DFT results

With PBEsol, we obtain for the band of the wag of CH2 bonded to two C (mixed with the C-C stretch of CH bonded to two C and Ru; bend of CH bonded to two C and Ru; one mode per cell) at the reacting site before the step O-H* + O-Ru(EtCp)* → (O)2Ru* + EtCpH (earlier: Ru(EtCp)(dmpd) binds at O-H and loses dmpd as Hdmpd; dmpd = 2,4-dimethylpentadienyl) on amorphous SiO2 with 4.1 OH per nm² (1.5 nm² cell) (remark: not checked against measurements; one small patch, and a learned potential made the glass) an infrared intensity (per cell, field normal to the surface) of 0.4 km/mol.